First-principles data

With r2SCAN meta-GGA, we obtain for Ba8NiPdAu2 in P2/m a magnitude of the Pd quadrupole coupling constant of 46.0 MHz and a highest-frequency Pd NQR line of 13.0 MHz.
With r2SCAN meta-GGA, we obtain for LiSbS2 in R-3 a m_e* (DOS) of 1.4 m_0, a conduction band effective density of states N_c at 300 K of 4.3e+19 cm⁻³, an energy distance from the lowest conduction band to the next of 0.46 eV, a m_h of 1.0 m_0, a hole density-of-states effective mass of 1.5 m_0 and a N_v at 300 K of 4.4e+19 cm⁻³.
Calculations on Ti8WSn2 in Immm with r2SCAN meta-GGA yield a DOS at the Fermi level of 0.72 per eV per atom.
Calculations on La6Ni3Ag in P2_1/m with r2SCAN meta-GGA yield an electron occupation of the 4d subshell per silver atom of 9.7 and a centroid of the occupied Ag 4d PDOS (E_F = 0) of -5.29 eV.
With r²SCAN+U, we obtain for PbNiF6 in R-3 an elastic stiffness constant C11 of 56.1 GPa, an elastic stiffness constant C12 of 0.1 GPa, an elastic stiffness constant C13 of 29.9 GPa, an elastic stiffness constant C33 of 84.2 GPa, an elastic stiffness constant C44 of 44.3 GPa and an elastic stiffness constant C14 of -19.6 GPa.
With r2SCAN meta-GGA, we obtain for SrIr4Zn8 in I4/mmm a free-carrier plasma energy without interband screening of 5.32 eV, a lowest of the three principal unscreened plasma energies of 4.36 eV, a lowest bulk plasmon energy of 13.48 eV, a −ε_1/ε_2 at 633 nm of 0.45, a total solar absorptance of an opaque surface of 39 % and a fraction of daylight transmitted by a 10-nm-thick film of 45 %.
Calculations on LaMgPd2Ga2 in P-3m1 with r2SCAN meta-GGA yield a width of the energy range where the principal components of Re ε differ in sign of 0.00 eV and an average interband ε₂ between 800 and 2500 nm of 31.
With r²SCAN + SOC, we obtain for HfZrFeNi in F-43m a spin part of the magnetisation of 0.23 T.
With r2SCAN meta-GGA, we obtain for Rb2H2P2O6·2H2O in P21/c an E(VB) − E(VB−1) of 0.00 eV.
Calculations on C7H16B9N in Cc with r²SCAN+rVV10 shifted to the HSE06 gap yield a refractive index extrapolated to infinite wavelength of 1.85, an electronic part of the relative permittivity (ε_el) of 3.41, an index of refraction n for 589 nm light of 1.90, an optical birefringence (λ → ∞) of 0.230, a birefringence value (Δn) at λ = 589 nm of 0.289 and an Abbe number of 19.
Calculations on Tl2VCl5 in P4/mmm with r²SCAN+U+rVV10 yield an energy above the hull (EAH) of 30 meV atom⁻¹, a ρ of 4.71 g/cm³ and a SOC-corrected formation energy of -1.283 eV/atom.
Calculations on antiperovskite Tm3InN with r2SCAN meta-GGA yield a free-carrier plasma frequency of 3.34 eV, a root-mean-square Fermi velocity of 4.94 ×10⁵ m/s and a product of electrical resistivity ρ and carrier mean free path λ of 21.8 ×10⁻¹⁶ Ω m².
With r²SCAN+rVV10, we obtain for C8H6O4S2W in P-1 a m_e* (DOS) of 4.9 m_0, a conduction band effective density of states N_c at 300 K of 2.7e+20 cm⁻³, an energy distance from the lowest conduction band to the next of 0.04 eV, a m_h of 5.1 m_0, a hole density-of-states effective mass of 4.6 m_0 and a N_v at 300 K of 2.5e+20 cm⁻³.
With r2SCAN meta-GGA, we obtain for Au6Zn2Ga in C2/m a resistivity × MFP, worst axis of 11.7 ×10⁻¹⁶ Ω m².
With r²SCAN+U+rVV10 shifted to the HSE06 gap, we obtain for V3SCl7 in Cm a principal index of refraction at λ = 589 nm with vibration direction 29° from c of 2.06, a 589 nm refractive index along an indicatrix axis inclined at 30° to a of 2.22 and a refractive index n_b at 589 nm of 2.39.
Calculations on Co4IrGa5 in P4/mmm with r2SCAN meta-GGA yield a real part of the relative permittivity at 633 nm of 2.5 and a dielectric loss factor ε″ at 633 nm wavelength of 17.
Calculations on SrCoPoO5 in C2/c with r²SCAN+U yield a VB1–VB2 splitting in the spin channel of the VBM of 0.00 eV.
With r2SCAN meta-GGA, we obtain for Hf2TiCu2Zn5 in P4/mbm an electronic density of states N(E_F) with SO coupling of 0.34 per eV per atom and an E_coh with spin-orbit coupling of 3.42 eV/atom.
Calculations on Cm6TeO12 in R-3 with r2SCAN meta-GGA yield a ⟨V_Bader⟩(Cm) of 17.5 Å³, an average Bader volume per Te atom of 9.0 Å³ and an average Bader volume per O atom of 14.2 Å³.
Calculations on La2Cu3InSn4 in P-4m2 with r2SCAN meta-GGA yield an average Bader volume per La atom of 24.2 Å³, an average Bader volume per Cu atom of 17.3 Å³, an average Bader volume per In atom of 23.1 Å³ and an average Bader volume per Sn atom of 26.4 Å³.
With r²SCAN+rVV10, we obtain for La6P2N in P2_1/c a net magnetic moment μ of 0.05 μB per atom.
With r2SCAN meta-GGA, we obtain for Sr2CaBiO6 in P2_1/c a magnitude of the Ca quadrupole coupling constant of 1.13 MHz, a highest-frequency Ca NQR line of 0.234 MHz, a principal EFG component V_zz at the Bi site of -6.93 ×10²¹ V/m², a Bi-site field-gradient asymmetry parameter of 0.56, a magnitude of the Bi quadrupole coupling constant of 70.7 MHz and a highest-frequency Bi NQR line of 11.5 MHz.
With r2SCAN meta-GGA, we obtain for CrMnRu4Ga2 in P4/mmm an elastic stiffness constant C11 of 393 GPa, an elastic stiffness constant C12 of 99.7 GPa, an elastic stiffness constant C13 of 168 GPa, an elastic stiffness constant C33 of 342 GPa, an elastic stiffness constant C44 of 154 GPa and an elastic stiffness constant C66 of 80.0 GPa.
Calculations on SrMgAsI in R-3m with r²SCAN+rVV10 shifted to the HSE06 gap yield a refractive index extrapolated to infinite wavelength of 2.34, an electronic part of the relative permittivity (ε_el) of 5.50, an index of refraction n for 589 nm light of 2.53, an optical birefringence (λ → ∞) of 0.019, a birefringence value (Δn) at λ = 589 nm of 0.048 and an optical absorption edge at 1 μm⁻¹ (direct transitions only) of 3.12 eV.
With r2SCAN meta-GGA, we obtain for CrMn3Ni12 in P4/mmm a minimum chromium–nickel bond distance d_min of 2.49 angstrom, a smallest nickel–nickel separation d_min of 2.49 angstrom and a minimum manganese–nickel bond distance d_min of 2.50 angstrom.
Calculations on TlBa2MnCl8 in P-1 with r²SCAN+U+rVV10 yield a CBM effective mass of 21.00 m_0.
Calculations on YInV2O8 in I-4m2 with r²SCAN + SOC yield a VB spin splitting of 0.00 meV and a spin splitting of the conduction band of 0.00 meV.
With r2SCAN meta-GGA, we obtain for Ba3In7Sn4 in C2/m a volume per atom of 31.1 Å³/atom.
With r2SCAN meta-GGA, we obtain for Th3Al2 in P4/mbm a mean Bader effective charge Q_B of Th of 0.66 e and a mean Bader effective charge Q_B of Al of -0.98 e.
With r²SCAN+U, we obtain for KBaVF6 in P3m1 a saturation magnetization of 0.18 T.
Calculations on Y2CuAu in Amm2 with r2SCAN meta-GGA yield an imaginary dielectric function ε_2 (interband only) at 0.5 eV of 83, an imaginary dielectric function ε_2 (interband only) at 0.75 eV of 51, an imaginary dielectric function ε_2 (interband only) at 1 eV of 38, an imaginary dielectric function ε_2 (interband only) at 1.25 eV of 33, an imaginary dielectric function ε_2 (interband only) at 1.5 eV of 20 and an imaginary dielectric function ε_2 (interband only) at 2 eV of 12.
Calculations on K2NpO4(O2) in C2/m with r²SCAN shifted to the HSE06 gap yield a principal index of refraction at λ = 589 nm with vibration direction 29° from c of 1.66, a refractive index n_b at 589 nm of 1.82 and a 589 nm refractive index along an indicatrix axis inclined at 11° to a of 1.88.